Relaxed structures from a DFT study of the etch step *Zn + *SH + HCl(g) → *Zn-Cl + H2S(g) (HCl turning SH into H2S; once the site has reacted with 1 HCl) on bare zinc-blende ZnS(110)

They can include metastable forms and reference structures, such as a clean host or a free molecule. Learned potentials proposed many of the starting structures, and made any amorphous part.

A slab (ClHS30Zn30), relaxed in r2SCAN+rVV10 with the first 24 atoms held:
62
Lattice="11.3905 0 0 0 10.7391 0 0 0 25" pbc="T T F"
S 1.898 3.935 6
S 5.695 3.935 6.001
S 9.492 3.935 6
S 1.898 9.304 6
S 5.695 9.304 6.001
S 9.492 9.304 6
Zn 0 5.002 6.551
Zn 3.797 5.002 6.551
Zn 7.594 5.002 6.551
Zn 0 10.372 6.551
Zn 3.797 10.372 6.551
Zn 7.594 10.372 6.551
S 0 1.351 8.039
S 3.797 1.351 8.039
S 7.594 1.351 8.039
Zn 1.899 2.705 7.959
Zn 5.695 2.704 7.959
Zn 9.492 2.705 7.959
S 0 6.721 8.039
S 3.797 6.72 8.039
S 7.594 6.72 8.039
Zn 1.899 8.074 7.959
Zn 5.695 8.073 7.959
Zn 9.492 8.074 7.959
Zn 11.382 0.006 9.936
S 1.896 4.011 9.935
S 5.699 4.03 9.906
S 9.493 4.01 9.921
Zn 3.786 5.376 9.927
Zn 11.385 5.379 9.943
S 1.888 9.376 9.927
S 5.697 9.363 9.941
S 9.499 9.363 9.933
Zn 3.796 10.718 9.924
Zn 7.601 10.72 9.928
Zn 7.617 5.39 9.968
Zn 5.708 2.617 11.743
S 7.607 1.332 11.83
S 3.778 1.355 11.812
S 11.366 1.375 11.814
S 3.801 6.759 11.803
Zn 1.875 2.704 11.894
Zn 9.46 2.761 11.907
S 0 6.701 11.855
S 7.606 6.684 11.873
Zn 1.872 8.088 11.902
Zn 5.755 8.076 11.943
Zn 9.475 8.066 11.913
Zn 3.639 5.085 13.28
Zn 7.6 10.344 13.334
Zn 3.791 10.363 13.291
Zn 11.376 10.395 13.298
Zn 11.372 4.983 13.359
S 5.722 4.125 13.578
S 1.886 9.324 13.849
S 1.89 3.897 13.896
S 9.498 3.9 13.883
Zn 7.873 5.494 13.891
S 5.679 9.328 13.878
S 9.507 9.304 13.864
H 5.53 3.322 14.64
Cl 7.411 6.589 15.687

A slab (Cl2H2S30Zn30), relaxed in r2SCAN+rVV10 with the first 24 atoms held:
64
Lattice="11.3905 0 0 0 10.7391 0 0 0 25" pbc="T T F"
S 1.898 3.935 6
S 5.695 3.935 6.001
S 9.492 3.935 6
S 1.898 9.304 6
S 5.695 9.304 6.001
S 9.492 9.304 6
Zn 0 5.002 6.551
Zn 3.797 5.002 6.551
Zn 7.594 5.002 6.551
Zn 0 10.372 6.551
Zn 3.797 10.372 6.551
Zn 7.594 10.372 6.551
S 0 1.351 8.039
S 3.797 1.351 8.039
S 7.594 1.351 8.039
Zn 1.899 2.705 7.959
Zn 5.695 2.704 7.959
Zn 9.492 2.705 7.959
S 0 6.721 8.039
S 3.797 6.72 8.039
S 7.594 6.72 8.039
Zn 1.899 8.074 7.959
Zn 5.695 8.073 7.959
Zn 9.492 8.074 7.959
Zn 0 0.016 9.943
S 1.896 4.013 9.927
S 5.696 4.033 9.897
S 9.495 4.014 9.927
Zn -0.001 5.382 9.944
S 1.885 9.367 9.932
S 5.696 9.372 9.934
S 9.506 9.367 9.933
Zn 3.784 10.716 9.919
Zn 7.608 10.715 9.919
Zn 3.778 5.382 9.955
Zn 7.614 5.384 9.956
Zn 5.695 2.588 11.699
S 3.77 1.342 11.81
S 7.621 1.343 11.81
S 0 1.389 11.823
S 3.8 6.72 11.843
S 7.591 6.718 11.845
Zn 1.907 2.755 11.911
Zn 9.483 2.757 11.913
S 0 6.704 11.857
Zn 1.9 8.069 11.907
Zn 5.696 8.082 11.92
Zn 9.49 8.069 11.908
Zn 0 10.399 13.292
Zn 3.781 10.359 13.3
Zn 7.61 10.36 13.299
Zn 0.001 4.988 13.368
S 5.696 4.074 13.527
Zn 3.647 5.341 13.688
Zn 7.745 5.345 13.697
S 1.903 3.923 13.892
S 9.488 3.923 13.893
S 1.883 9.314 13.858
S 5.696 9.347 13.859
S 9.507 9.314 13.858
H 5.692 3.293 14.621
Cl 4.131 6.504 15.629
H 5.685 6.514 15.584
Cl 7.256 6.502 15.633

A slab (Cl2H2S30Zn30), relaxed in r2SCAN+rVV10 with the first 24 atoms held:
64
Lattice="11.3905 0 0 0 10.7391 0 0 0 25" pbc="T T F"
S 1.898 3.935 6
S 5.695 3.935 6.001
S 9.492 3.935 6
S 1.898 9.304 6
S 5.695 9.304 6.001
S 9.492 9.304 6
Zn 0 5.002 6.551
Zn 3.797 5.002 6.551
Zn 7.594 5.002 6.551
Zn 0 10.372 6.551
Zn 3.797 10.372 6.551
Zn 7.594 10.372 6.551
S 0 1.351 8.039
S 3.797 1.351 8.039
S 7.594 1.351 8.039
Zn 1.899 2.705 7.959
Zn 5.695 2.704 7.959
Zn 9.492 2.705 7.959
S 0 6.721 8.039
S 3.797 6.72 8.039
S 7.594 6.72 8.039
Zn 1.899 8.074 7.959
Zn 5.695 8.073 7.959
Zn 9.492 8.074 7.959
Zn 11.383 0.003 9.937
S 1.902 4.014 9.94
S 5.697 4.033 9.905
S 9.496 4.03 9.902
Zn 0.006 5.389 9.947
Zn 3.79 5.389 9.937
S 1.886 9.371 9.931
S 5.69 9.362 9.938
S 9.502 9.36 9.93
Zn 3.792 10.72 9.929
Zn 7.598 10.704 9.926
Zn 7.607 5.396 9.968
Zn 5.72 2.607 11.731
S 7.605 1.316 11.804
S 3.785 1.351 11.821
S 11.369 1.369 11.823
Zn 9.444 2.72 11.821
S 3.814 6.773 11.815
Zn 1.882 2.692 11.888
S 7.598 6.702 11.867
S 11.379 6.697 11.869
Zn 1.875 8.086 11.911
Zn 9.46 8.094 11.926
Zn 5.773 8.133 11.969
Zn 3.623 5.095 13.28
Zn 3.819 10.365 13.322
Zn 11.384 10.378 13.314
Zn 0.012 4.978 13.362
S 5.703 4.123 13.568
Zn 7.641 10.554 13.586
S 9.453 3.927 13.789
S 1.891 3.879 13.908
Zn 7.785 5.522 13.867
S 1.904 9.325 13.853
S 9.514 9.302 13.866
S 5.721 9.366 13.898
H 5.554 3.325 14.641
H 8.638 2.487 14.83
Cl 7.854 1.529 15.438
Cl 7.451 6.507 15.747

A slab (Cl2S29Zn30), relaxed in r2SCAN+rVV10 with the first 24 atoms held:
61
Lattice="11.3905 0 0 0 10.7391 0 0 0 25" pbc="T T F"
S 1.898 3.935 6
S 5.695 3.935 6.001
S 9.492 3.935 6
S 1.898 9.304 6
S 5.695 9.304 6.001
S 9.492 9.304 6
Zn 0 5.002 6.551
Zn 3.797 5.002 6.551
Zn 7.594 5.002 6.551
Zn 0 10.372 6.551
Zn 3.797 10.372 6.551
Zn 7.594 10.372 6.551
S 0 1.351 8.039
S 3.797 1.351 8.039
S 7.594 1.351 8.039
Zn 1.899 2.705 7.959
Zn 5.695 2.704 7.959
Zn 9.492 2.705 7.959
S 0 6.721 8.039
S 3.797 6.72 8.039
S 7.594 6.72 8.039
Zn 1.899 8.074 7.959
Zn 5.695 8.073 7.959
Zn 9.492 8.074 7.959
S 1.896 4.024 9.933
S 5.697 4.045 9.877
S 9.499 4.025 9.932
S 1.863 9.346 9.946
S 9.528 9.349 9.945
S 5.695 9.378 9.924
Zn 3.755 10.681 9.89
Zn 7.634 10.682 9.889
Zn 0.002 0.048 9.978
Zn 0.003 5.391 9.95
Zn 3.775 5.393 9.964
Zn 7.617 5.39 9.962
Zn 5.696 2.458 11.522
S 3.722 1.335 11.745
S 7.671 1.333 11.746
S 0.003 1.446 11.872
S -0.001 6.703 11.873
S 3.833 6.707 11.87
S 7.557 6.704 11.867
Zn 1.912 8.045 11.935
Zn 9.478 8.046 11.932
Zn 5.695 8.111 11.925
Zn 1.925 2.821 11.957
Zn 9.469 2.82 11.955
Zn -0.001 10.411 13.3
Zn 3.777 10.41 13.284
Zn 7.612 10.407 13.283
Zn 11.389 5.022 13.439
Cl 5.694 3.52 13.572
Zn 3.948 5.275 13.695
Zn 7.44 5.275 13.695
S 5.695 9.415 13.838
S 2.001 4.05 13.923
S 9.387 4.048 13.925
S 1.894 9.334 13.858
S 9.495 9.332 13.856
Cl 5.696 6.19 15.047

A slab (Cl2S29Zn30), relaxed in r2SCAN+rVV10 with the first 24 atoms held:
61
Lattice="11.3905 0 0 0 10.7391 0 0 0 25" pbc="T T F"
S 1.898 3.935 6
S 5.695 3.935 6.001
S 9.492 3.935 6
S 1.898 9.304 6
S 5.695 9.304 6.001
S 9.492 9.304 6
Zn 0 5.002 6.551
Zn 3.797 5.002 6.551
Zn 7.594 5.002 6.551
Zn 0 10.372 6.551
Zn 3.797 10.372 6.551
Zn 7.594 10.372 6.551
S 0 1.351 8.039
S 3.797 1.351 8.039
S 7.594 1.351 8.039
Zn 1.899 2.705 7.959
Zn 5.695 2.704 7.959
Zn 9.492 2.705 7.959
S 0 6.721 8.039
S 3.797 6.72 8.039
S 7.594 6.72 8.039
Zn 1.899 8.074 7.959
Zn 5.695 8.073 7.959
Zn 9.492 8.074 7.959
Zn 0.006 0.005 9.938
S 1.895 4.013 9.919
S 5.692 4.036 9.9
S 9.495 4.014 9.933
Zn 0.004 5.384 9.944
Zn 7.606 5.381 9.932
S 1.892 9.367 9.931
S 5.693 9.361 9.944
S 9.503 9.366 9.932
Zn 3.791 10.722 9.93
Zn 7.598 10.711 9.919
Zn 3.772 5.389 9.965
Zn 5.695 2.592 11.695
S 3.785 1.343 11.83
S 0.033 1.373 11.818
S 7.626 1.352 11.8
S 7.571 6.746 11.824
Zn 9.524 2.703 11.889
Zn 1.933 2.769 11.906
S 3.782 6.688 11.86
S 11.386 6.704 11.857
Zn 1.912 8.07 11.909
Zn 9.504 8.083 11.915
Zn 5.629 8.083 11.957
Zn 7.747 5.061 13.276
Zn 0.016 10.391 13.305
Zn 3.798 10.364 13.345
Zn 7.6 10.384 13.305
Zn 0.015 4.98 13.357
Cl 5.761 3.946 13.634
S 1.907 3.916 13.882
S 9.503 3.884 13.895
Zn 3.513 5.511 13.86
S 1.893 9.306 13.862
S 5.714 9.342 13.88
S 9.503 9.33 13.853
Cl 4.253 6.503 15.609

A slab (Cl2S29Zn30), relaxed in r2SCAN+rVV10 with the first 24 atoms held:
61
Lattice="11.3905 0 0 0 10.7391 0 0 0 25" pbc="T T F"
S 1.898 3.935 6
S 5.695 3.935 6.001
S 9.492 3.935 6
S 1.898 9.304 6
S 5.695 9.304 6.001
S 9.492 9.304 6
Zn 0 5.002 6.551
Zn 3.797 5.002 6.551
Zn 7.594 5.002 6.551
Zn 0 10.372 6.551
Zn 3.797 10.372 6.551
Zn 7.594 10.372 6.551
S 0 1.351 8.039
S 3.797 1.351 8.039
S 7.594 1.351 8.039
Zn 1.899 2.705 7.959
Zn 5.695 2.704 7.959
Zn 9.492 2.705 7.959
S 0 6.721 8.039
S 3.797 6.72 8.039
S 7.594 6.72 8.039
Zn 1.899 8.074 7.959
Zn 5.695 8.073 7.959
Zn 9.492 8.074 7.959
Zn 3.794 -0.001 9.948
Zn 11.384 0.011 9.948
S 1.89 3.996 9.945
S 5.69 4.023 9.922
S 9.499 3.989 9.947
Zn 3.771 5.367 9.917
Zn 7.621 5.358 9.915
Zn 11.382 5.378 9.943
S 1.893 9.387 9.924
S 5.699 9.388 9.914
S 9.501 9.373 9.92
Zn 7.612 0.002 9.96
Zn 5.74 2.517 11.677
S 7.591 6.746 11.779
S 11.375 6.734 11.829
S 3.806 6.783 11.761
S 3.792 1.329 11.88
S 7.615 1.28 11.868
S 11.386 1.335 11.862
Zn 1.886 2.674 11.905
Zn 9.463 2.658 11.919
Zn 1.87 8.116 11.907
Zn 5.732 8.167 11.918
Zn 9.472 8.155 11.938
Zn 3.592 5.14 13.222
Zn 11.386 5.019 13.31
Zn 7.82 5.11 13.261
Zn 3.833 10.325 13.402
Zn 11.342 10.351 13.387
Cl 5.684 4.113 13.658
S 1.897 3.918 13.886
S 9.526 3.898 13.903
S 5.706 9.245 13.887
S 1.885 9.305 13.87
S 9.447 9.304 13.886
Zn 7.556 10.665 13.907
Cl 7.341 1.463 15.446
